First-principles data

CaMgSb in No. 139 | r2SCAN | formation enthalpy -0.9 eV per atom
AlGa3S2Se4 in P1 | HSE06 (remark: doubtful: it includes the strain energy of another functional's geometry) | Ga<sub>2</sub>SSe<sub>2</sub>–Al<sub>2</sub>SSe<sub>2</sub> mixing energy (Imm2 endmembers as reference) 1.313 meV/atom
Hf5C4N in Immm | PBEsol (remark: without LO-TO splitting) | maximum zone-center phonon frequency (no LO-TO splitting) 646 1/cm
BaPtGe<sub>3</sub> in No. 107, substitutional iron on the platinum site, site fraction 1/5 | r2SCAN+rVV10 | electronic DOS in a window of about ±0.4 eV centered on the Fermi energy 0.365 states/eV per atom